{"compound": "MoRuP", "space_group": "Pnma", "method": "r²SCAN", "bulk modulus B_0 [GPa]": 277}
{"compound": "monoclinic CuV2Te4", "space_group": "Pm", "system": "double counting: fixed, kelvin: 600", "method": "r2SCAN+DMFT at 600 K with a fixed double counting", "magnetic-ion contribution to the states at the poorer edge of the DMFT gap (0 if there is no gap or a wide band sets it) [%]": 0.00}
{"compound": "GaAlSb2", "space_group": "R3m", "method": "DD-r2SCANH with spin-orbit coupling", "DD-r2SCANH minimum direct gap minus fundamental gap [eV]": 0.00}
{"compound": "SrSm2O4", "space_group": "Fd-3m", "method": "the study of doping limits (r2SCAN, against HSE06's band edges)", "n-type Fermi-level limit below E_C [eV]": 0.21, "p-type pinning level E_pin − E_VBM [eV]": 1.46}
{"compound": "tetragonal Ca2Pt7ZnP3", "space_group": "I-4m2", "system": "(116) slab", "method": "r²SCAN", "E_vac − E_F [eV]": 4.47}
{"compound": "cubic La3ZrO", "space_group": "Pm-3m", "method": "r2SCAN+rVV10", "volume per atom [A^3/atom]": 26.0}
{"compound": "tetragonal MgGa2SiN4", "space_group": "I-42m", "method": "PBEsol", "bulk modulus B_0 [GPa]": 186}
{"compound": "WFe2 Laves phase", "system": "(0001) slab", "method": "r²SCAN", "surface energy γ [J/m^2]": 2.96}
{"compound": "CrO2", "space_group": "Pnma", "method": "r2SCAN+U", "ρ_calc [g/cm^3]": 4.47, "formation energy with respect to competing phases [meV per atom]": 76, "density of states at the Fermi level [per eV per atom]": 0.14, "observed": "CrO2 (tetragonal, P42/mnm): density 4.89 g/cm³ (298 K)"}
{"compound": "monoclinic Sr2CrWO6", "space_group": "C2/m", "system": "(010) slab", "method": "r2SCAN+U", "CO adsorption energy at a metal or metalloid cation site [eV]": -1.22}
{"compound": "hexagonal V64Al31C32Sb", "space_group": "P-6m2", "method": "r²SCAN", "net magnetic moment μ [Bohr magnetons per atom]": 0.00}
{"compound": "trigonal SrGeTeO6", "space_group": "P312", "method": "derived from HSE06, and from the study of self-trapping (r2SCAN, with the carrier's self-interaction removed), with any spin-orbit correction", "calculated electron polaron level relative to the valence band maximum, with any spin-orbit correction to E_g [eV]": 3.28}